First-principles data

Formula & Space group & System & Theory & Result \\
\hline
Ga₈N₃P₃Sb₂ & Cm & substitutional iron impurity at the gallium site (site 3 of 8), dopant: Fe, 6.25% & r2SCAN+rVV10 & DOS near EF (about ±0.4 eV) 0.095 states/eV per atom; spin polarization near the Fermi level -12.17 %; net spin magnetisation per cell 3.931 μB; largest atomic spin magnetic moment 3.231 μB \\
Rh-Co compound Rh₅Co & P3̄m1 & - & PBEsol & E_f 0.03 eV atom⁻¹ \\
HgIn₄P₄S & R3m & (112̄0) surface, thickness t = 8.3 Å & PBEsol & calculated bandgap energy 1.26 eV \\
SrCaZn₂Si₂ (strontium calcium zinc silicide) & P3̄m1 & - & LDA & calculated bandgap energy 0.00 eV \\